DFT results

Ti₂TaCo₇Pt₂ [P2/m, no. 10], Rh substitutional on Co (next to 8 Co, 2 Ta and 2 Ti), 1 in 14; r²SCAN; density of states within about 0.4 eV of the Fermi level 0.800 states/eV per atom
Mg₂Pd₃As₂ [C2/m, no. 12], neutral Pd on the Mg site, 28-atom cell; r²SCAN; density of states within about 0.4 eV of the Fermi level 0.374 states/eV per atom
Cr3Si-type V₃Ni, Cd substitutional on Ni, 1 in 8; LDA; density of states within about 0.4 eV of the Fermi level 1.370 states/eV per atom
CoPt₄Ni₃Si₈ [Pm, no. 6], Au substitutional on Pt (site 1 of 4), 1 in 8; rev-vdW-DF2; density of states within about 0.4 eV of the Fermi level 0.274 states/eV per atom
Mg₂VIn₃S₈ [R3̄m, no. 166], neutral vanadium self-interstitial, 28-atom cell; GGA-PBEsol (remark: doubtful); density of states within about 0.4 eV of the Fermi level 0.320 states/eV per atom; spin polarisation near the Fermi level 20.05 %; net spin moment of the cell 1.972 μB; largest spin moment on one atom 1.943 μB
Pd2Au2Al [I4/mmm], In substituting for Al, 1 in 5; LDA; density of states within about 0.4 eV of the Fermi level 0.317 states/eV per atom
Nb₁₄VSn [P4/mmm, no. 123]; vdW-DF2; density of states within about 0.4 eV of the Fermi level 1.183 states/eV per atom
Hf₂Ta₃V₂C₇ [R3m, no. 160]; HSE12s; density of states within about 0.4 eV of the Fermi level 0.257 states/eV per atom
LaMn2BSi2 [P4/mmm], Sn substituting for Si, 1 in 8; HISS; density of states within about 0.4 eV of the Fermi level 0.215 states/eV per atom; spin polarisation near the Fermi level 49.67 %; net spin moment of the cell 9.157 μB; largest spin moment on one atom 1.600 μB
Mg4Zn3 [R-3], neutral B interstitial, 28-atom cell; HISS; density of states within about 0.4 eV of the Fermi level 0.261 states/eV per atom
YScSe2 [R-3m]; OFR2; density of states within about 0.4 eV of the Fermi level 0.572 states/eV per atom
TaNb₃Pd₈ [Immm, no. 71]; r²SCAN; density of states within about 0.4 eV of the Fermi level 0.574 states/eV per atom; shear modulus (Hill average) 52.25 GPa; Young's modulus (Hill average) 144.8 GPa; Poisson's ratio (Hill average) 0.386; longitudinal speed of sound in a polycrystal 4.966 km/s; transverse speed of sound in a polycrystal 2.138 km/s
Nb₃W [R3̄m, no. 166], neutral missing W atom, 32-atom cell; GGA-PBEsol; density of states within about 0.4 eV of the Fermi level 1.108 states/eV per atom
Zr₃InC [C2/m, no. 12], neutral missing Zr atom (14-fold site), 30-atom cell; HISS; density of states within about 0.4 eV of the Fermi level 0.403 states/eV per atom
Zr2Co3Al [P63/mmc], Pt substituting for Co, 5.56% Pt; r²SCAN (remark: doubtful: the average over energy may be far from the value at the Fermi level itself, and can even change the other way); density of states within about 0.4 eV of the Fermi level 0.857 states/eV per atom
Mo5Ag2 [I4/mmm], Zn substituting for Ag, 10% Zn; HSE (remark: doubtful: the cells may differ in a second way, such as a distortion that only some of them made, so their differences needn't come from the stated change); density of states within about 0.4 eV of the Fermi level 0.525 states/eV per atom
Ti₃VC₃ [Cmcm, no. 63], neutral Ti self-interstitial, 28-atom cell; r²SCAN (remark: doubtful: the average over energy may be far from the value at the Fermi level itself, and can even change the other way); density of states within about 0.4 eV of the Fermi level 0.432 states/eV per atom
Bi₃Te₂Se₂ [C2/m, no. 12], Br substitutional on Se, 10% Br; r²SCAN; density of states within about 0.4 eV of the Fermi level 0.358 states/eV per atom
Mg₃Ir₂CuIn₃ [P6̄2m, no. 189], Ca substitutional on Mg, 1 in 9; HSE; density of states within about 0.4 eV of the Fermi level 0.348 states/eV per atom
Ti₄SnC₂P [P6̄m2, no. 187]; GGA-PBEsol; density of states within about 0.4 eV of the Fermi level 0.401 states/eV per atom
Fe6Sn [C2/m]; GGA-PBEsol; density of states within about 0.4 eV of the Fermi level 0.825 states/eV per atom; spin polarisation near the Fermi level -5.45 %; largest spin moment on one atom 2.394 μB
Ti₅Cu₃ [P4/mmm, no. 123], neutral Ti on the Cu site (site 2 of 2), 32-atom cell; GGA-PBEsol; density of states within about 0.4 eV of the Fermi level 0.948 states/eV per atom
K3ScTa2O9 [P-3m1], W substituting for Ta, 16.7% W; HSE; density of states within about 0.4 eV of the Fermi level 0.410 states/eV per atom
NbW₂Mo₃ [Cmmm, no. 65], neutral Mo on the W site, 36-atom cell; GGA-PBEsol; density of states within about 0.4 eV of the Fermi level 0.498 states/eV per atom